Simulation summary

1. In2BiLaO6 (Imm2): SCAN mean electron effective mass 0.85 m_e
2. Pt3Pd5Si4 (I-42m): TPSS density of states within about 0.4 eV of the Fermi level 0.372 states/eV per atom, energy of mixing from Pt2Si and Pd2Si in the I4/mmm structure -17.21 meV/atom
3. B6N5As (Pmm2): DFT (r2SCAN) density of states within about 0.4 eV of the Fermi level 0.025 states/eV per atom
4. AuIn2 (Fm-3m), -0.75% uniaxial strain along [110]: optB88-vdW density of states within about 0.2 eV of the Fermi level 0.348 states/eV per atom, mean Fermi velocity 11.93 10⁵ m/s, energy relative to the unstrained cell 0.233 meV/atom, uniaxial stress, positive in tension -0.400 GPa
5. KNa2YCl6 (R3): DFT (r2SCAN) (remark: without LO-TO splitting) highest zone-center phonon frequency 264 cm-1
6. CdK2GeCl6 (R3): DFT-PBEsol elastic Debye temperature 181.1 K
7. GeO2 (Pnma): hybrid DFT (HSE06) (remark: without LO-TO splitting) highest zone-center phonon frequency 858 cm-1; vs measured: GeO2 (rutile, P42/mnm): highest zone-centre phonon = 870 cm⁻¹ (B2g Raman)
8. Cd2MgS3 (P3m1), -1% isotropic strain within the (0001) plane: DFT (LDA) computed band gap 1.6 eV
9. ZnRbKSe2 (Ima2): r²SCAN+D3(BJ) volume 30 Å³/atom
10. Cu2MgGeSe4 (I-42m), uniaxially strained by -3% along [001]: revPBE0 computed smallest direct gap 1.915 eV
11. Sc3CoNi2 (P4/mmm): DFT (r2SCAN) net magnetic moment 0.2 μB/atom
12. Y2BaS2Se2 (Cccm), in the BaIn2S2Se2 lattice: DFT-PBEsol computed smallest direct gap 1.682 eV